DFT results

Within DFT-r2SCAN, La2SeSF2 (P4mm) (1 + 1 superlattice) is found to have a theoretical E_gap of 1.78 eV.